DFT results

* P solute atom in the Σ9 (114)/[1$\bar{1}$0] symmetric tilt GB of face-centred cubic Ir, 1.25 nm² per solute atom: r2SCAN (remark: not checked against measurements; the parted cell's thin grains changed as it relaxed) surface binding energy of the solute relative to a substitutional site in bulk Ir, negative for binding, for the site inherited from the cleaved boundary -3.18 eV
* Si at the Ir(111)/β-Si$_{3}$N$_{4}$(0001) coincidence interface, Γ = 1/1.60 atoms/nm², 25:3 interface supercell, twisted by 30°, Si$_{3}$N$_{4}$ lattice strained 3.2% and 3.2%: r2SCAN (remark: not checked against measurements; an idealized interface, with no sites tried inside the Si3N4; includes a transfer of charge that parted faces wouldn't have) solute segregation energy to the free Si$_{3}$N$_{4}$ fracture surface relative to a substitutional site in bulk Ir (negative if bound) 0.53 eV
* F at the Ir(111)/TiN(111) coincidence interface with N-terminated TiN, Γ = 1/1.02 atoms/nm², 16:13 interface supercell, twisted by 13.9°, TiN lattice strained 0.8% and 0.8%: r2SCAN (remark: not checked against measurements; an idealized interface, with no sites tried inside the TiN) solute segregation energy to the free TiN fracture surface relative to a substitutional site in bulk Ir (negative if bound) -5.76 eV
* F at the Ir(111)/α-quartz SiO$_{2}$(0001) coincidence interface with O-terminated SiO$_{2}$, Γ = 1/0.83 atoms/nm², 13:4 interface supercell, twisted by 13.9°, SiO$_{2}$ lattice strained -0.4% and -0.4%: r2SCAN (remark: not checked against measurements; an idealized interface, with no sites tried inside the SiO2; the partner has distorted; a lower, rearranged form isn't counted; the fracture surfaces are metastable; the bare oxygen-rich face may have a lower form) solute free-surface segregation energy, Ir fracture surface vs bulk Ir substitutional site (negative if favourable) -4.34 eV
* Cl impurity at the coincidence-matched Ir(111)/Ta(110) (bcc) heterointerface, areal solute density 1/0.77 nm⁻², commensurate 6:5 surface cells, θ = 19.5°, ε(Ta) = 0.8%, -1.3%: r2SCAN (remark: not checked against measurements; an idealized interface, with no sites tried inside the Ta; the conductor would break within itself first) solute free-surface segregation energy, Ir fracture surface vs bulk Ir substitutional site (negative if favourable) -6.27 eV
* Th at the coincidence interface of Ir(111) with Ta-terminated WC-type TaN(0001), one solute atom per 1.02 nm², matched at 16:13 surface cells, rotated by 13.9°, TaN strained by 2.7% and 2.7%: r2SCAN (remark: not checked against measurements; an idealized interface, with no sites tried inside the TaN; the host has moments that may be an artifact; the conductor would break within itself first) solute segregation energy to the free TaN fracture surface relative to a substitutional site in bulk Ir (negative if bound) -1.74 eV
* Th at the coherent interface of Ir(111) with Ru(0001), one solute atom per 0.77 nm², matched at 1:1 surface cells, rotated by 0°, Ru strained by 0.5% and 0.5%: r2SCAN (remark: not checked against measurements; an idealized interface, with no sites tried inside the Ru; the conductor would break within itself first) energy of segregation to the free ruthenium fracture surface from substitutional solution in bulk iridium (negative when exothermic) -2.68 eV
* Th at the Ir(111)/bilayer graphene coincidence interface, solute density one per 0.83 nm², 13:16 coincidence cell, 13.9° rotation, graphene strained by -0.5% and -0.5%: r2SCAN+rVV10 (remark: not checked against measurements; an idealized interface, with no sites tried inside the graphene) free-surface segregation energy from a substitutional site in bulk Ir (negative if bound) (solute on the graphene fracture surface) 3.33 eV
* Cl at the coincidence interface of Ir(111) with Ti(0001), one solute atom per 1.02 nm², matched at 16:13 surface cells, rotated by 13.9°, Ti strained by 2.7% and 2.7%: r2SCAN (remark: not checked against measurements; an idealized interface, with no sites tried inside the Ti; the interface's composition is only metastable; a lower structure may exist; a lower, rearranged form isn't counted; the conductor would break within itself first) solute free-surface segregation energy, Ir fracture surface vs bulk Ir substitutional site (negative if favourable) -6.27 eV